First-principles data

Compound & Space group & System & Method & Remark & Result \\
\hline
ligand-exchange pathway from Si(CH3)4 + BH3 to SiH(CH3)3 + BH2CH3 in the gas phase & - & - & ωB97M-V//ωB97X-D3(BJ) & - & Eckart tunneling correction factor for the highest transition state at 100 °C 1; Eckart tunneling correction factor for the highest transition state at 200 °C 1; Eckart tunneling correction factor for the highest transition state at 300 °C 1; Eckart tunneling correction factor for the highest transition state at 400 °C 1 \\
GaAs & No. 216 & interstitial Na at the (110) antiphase boundary, after a lateral shift from the ideal structure, charge state +1 & HSE06 on r2SCAN geometries (VASP) & not checked against measurements & minimum segregation energy over the fault sites (E_seg < 0 when bound) -0.034 eV; E_seg at the most stable site near the fault, negative for binding -0.098 eV \\
InGaZnO4 quenched into the amorphous state at 3 K ps⁻¹ & - & O atom (bonded to 3 In; 3.20 Å from the defect) at an O vacancy (charge 0; the missing O was bonded to 1 In and 2 Ga; nearest metals Ga at 1.5 Å, Ga at 1.7 Å, In at 2.4 Å, In at 3.2 Å and Ga at 3.6 Å) & r2SCAN & such values missed their lab check; a learned potential made the glass & ¹⁷O C_Q 4.60 MHz; asymmetry parameter of the nuclear quadrupole interaction 0.27 \\
SiF3–CH3 + HF2⁻(aq) (Si–C cleavage, low-k SiCOH cluster model) & - & microsolvated by 2 extra waters, 1 mol/L etchant, associative route & ωB97M-V/SMD//B3LYP-D4 & this method missed its lab check; the change with temperature is unreliable & maximum Gibbs energy rise from the reactants or any minimum to a later transition state at 80 °C 125.7 kJ mol⁻¹; lg(k/s⁻¹) per bond from Eyring theory at 80 °C and c(etchant) = 1 mol/L -5.7 \\